Calculated properties

Calculations on the sodium self-interstitial in NASICON-type NaSn2(PO4)3 (R-3c, #167) (under the most favorable growth conditions for the defect) with r2SCAN with HSE06 band edges yield a ΔE_f(q = +1) with the Fermi energy at the VBM of -3.00 eV.